Calculated properties

NiAs-type TiSb [P63/mmc]
functional: r²SCAN
work of adhesion to Cu(001) by r2SCAN: 2.11 J/m²
wetting ratio with Cu(001) by r2SCAN: 0.605

cubic Ta3TiC4 [Pm-3m, No. 221]
functional: r²SCAN
work of adhesion to Cu(001) by r2SCAN: 1.85 J/m²

cubic TaZr3C4 [Pm-3m, No. 221]
functional: r²SCAN
work of adhesion to Cu(001) by r2SCAN: 1.84 J/m²
wetting ratio with Cu(001) by r2SCAN: 0.53

TiB [Pnma]
functional: r²SCAN
work of adhesion to Cu(001) by r2SCAN: 3.19 J/m²

tetragonal Ni2LuB2C [I4/mmm, No. 139], partner: Cu(001), face: (1 1 0)
functional: r²SCAN
work of adhesion to Cu(001) by r2SCAN: 3.11 J/m²
wetting ratio with Cu(001) by r2SCAN: 0.89

orthorhombic TiGe [Pnma, No. 62]
functional: r²SCAN
work of adhesion to Cu(001) by r2SCAN: 2.34 J/m²
energy of the interface with Cu(001) by r2SCAN: 0.53 J/m²
wetting ratio with Cu(001) by r2SCAN: 0.67

B2 FeTi
functional: r²SCAN
work of adhesion to Cu(001) by r2SCAN: 3.77 J/m²
energy of the interface with Cu(001) by r2SCAN: 0.96 J/m²
wetting ratio with Cu(001) by r2SCAN: 1.079

B33 NiTi [Cmcm, No. 63]
functional: r²SCAN
work of adhesion to Cu(001) by r2SCAN: 2.92 J/m²
energy of the interface with Cu(001) by r2SCAN: 1.14 J/m²
wetting ratio with Cu(001) by r2SCAN: 0.837

orthorhombic WTi [Cmmm, No. 65]
functional: r²SCAN
work of adhesion to Cu(001) by r2SCAN: 3.20 J/m²
wetting ratio with Cu(001) by r2SCAN: 0.917